Calculated properties

crystal, symmetry, functional, result
Co₄Cu, No. 166, MEAM (force field), elastic constant C44 65.56 GPa; Poisson's ratio (Hill average) 0.325; longitudinal speed of sound in a polycrystal 5.797 km/s; transverse speed of sound in a polycrystal 2.950 km/s; elastic Debye temperature 439.2 K
Zr₄AuGe, No. 124, PET-OMat-S (machine-learned potential), elastic constant C44 51.64 GPa; Poisson's ratio (Hill average) 0.360; longitudinal speed of sound in a polycrystal 4.309 km/s; transverse speed of sound in a polycrystal 2.012 km/s; elastic Debye temperature 245.3 K
chalcopyrite copper aluminum selenide, -, DFT-HSE06, elastic constant C44 41.40 GPa; Poisson's ratio (Hill average) 0.314; longitudinal speed of sound in a polycrystal 4.844 km/s; transverse speed of sound in a polycrystal 2.522 km/s; elastic Debye temperature 300.9 K
CuGa₄, No. 152, PET-OMat-S (machine-learned potential), elastic constant C44 12.72 GPa; highest zone-centre vibration of the computed cell 199.0 cm⁻¹; Poisson's ratio (Hill average) 0.389; longitudinal speed of sound in a polycrystal 3.410 km/s; transverse speed of sound in a polycrystal 1.454 km/s; elastic Debye temperature 188.3 K
Sc₅Pt₄Zn, No. 123, PET-OMat-S (machine-learned potential), elastic constant C44 53.40 GPa; Poisson's ratio (Hill average) 0.346; longitudinal speed of sound in a polycrystal 4.197 km/s; transverse speed of sound in a polycrystal 2.037 km/s; elastic Debye temperature 259.2 K
Ti₂WSi₂, No. 127, DFT-PBEsol, elastic constant C44 145.2 GPa; Poisson's ratio (Hill average) 0.231; longitudinal speed of sound in a polycrystal 6.835 km/s; transverse speed of sound in a polycrystal 4.040 km/s; elastic Debye temperature 547.5 K
ScIn₂GaO₆, No. 146, DFT-PBEsol, elastic constant C44 67.75 GPa; Poisson's ratio (Hill average) 0.328; longitudinal speed of sound in a polycrystal 6.620 km/s; transverse speed of sound in a polycrystal 3.349 km/s; elastic Debye temperature 492.5 K
ordered BaSe₀.₇₅Te₀.₂₅, No. 139, vdW-DF-C09, elastic constant C44 13.51 GPa; Poisson's ratio (Hill average) 0.265; longitudinal speed of sound in a polycrystal 3.678 km/s; transverse speed of sound in a polycrystal 2.081 km/s; elastic Debye temperature 206.6 K